Simulation summary

- CaAg2SiSe4 (space group I222), (100) surface, 3.5 Å film: DFT (PBEsol) surface formation energy 0.22 J m-2
- hexagonal CaPtAs (space group No. 187), (11-20) facet, thickness t = 6.3 Å: r2SCAN meta-GGA surface formation energy 1.09 J m-2
- Ta5Pd (space group P4/mmm), (110) surface, 4.6 Å film: r2SCAN+SOC (remark: doubtful: it includes the strain energy of another functional's geometry) surface formation energy 2.53 J m-2
- monoclinic SnZnGe2O6 (space group No. 15), (010) facet, thickness t = 10.2 Å: r2SCAN meta-GGA surface formation energy 0.71 J m-2
- tetragonal Sc2CoSi2 (space group No. 127), (100) facet, thickness t = 9.1 Å: r2SCAN+rVV10 surface formation energy 2.04 J m-2
- rhombohedral ScAgTe2 (space group No. 160), (11-20) facet, thickness t = 8.4 Å: DFT-LDA (remark: doubtful: it includes the strain energy of another functional's geometry) surface formation energy 0.47 J m-2
- tetragonal YCuAs2 (space group No. 139), (100) facet, thickness t = 5.8 Å: DFT (PBEsol) surface formation energy 1.39 J m-2
- CdS (space group P42/mnm), (110) surface, 17.5 Å film: MACE-MPA-0 (machine-learned potential) surface formation energy 0.90 J m-2
- tetragonal Mg2Zn3Se5 (space group No. 119), (100) facet, thickness t = 6.1 Å: HSE06 hybrid DFT surface formation energy 0.44 J m-2
- tetragonal Hf5N4 (space group No. 87), (100) facet, thickness t = 3.5 Å: r2SCAN+D3(BJ) (remark: doubtful: it includes the strain energy of another functional's geometry) surface formation energy 2.56 J m-2
- tetragonal Hf8Sn (space group No. 139), (100) facet, thickness t = 9.5 Å: HISS (remark: doubtful: it includes the strain energy of another functional's geometry) surface formation energy 2.26 J m-2
- LaIrAl2 (space group R3m), (11-20) surface, 8.7 Å film: r2SCAN meta-GGA surface formation energy 1.29 J m-2
- trigonal LaGa2Ge2 (space group No. 164), (11-20) facet, thickness t = 4.4 Å: DFT (PBEsol) surface formation energy 0.85 J m-2
- Cd4ZnSeTe4 (space group Cm), (010) surface, 8.9 Å film: PET-MAD-S 1.6 (machine-learned potential) surface formation energy 0.29 J m-2
- tetragonal CaLaZn (space group No. 107), (100) facet, thickness t = 3.6 Å: WC (remark: doubtful: it includes the strain energy of another functional's geometry) surface formation energy 1.14 J m-2
- monoclinic CsI4 (space group No. 14), (001) facet, thickness t = 20.4 Å: DFT (PBEsol) surface formation energy 0.07 J m-2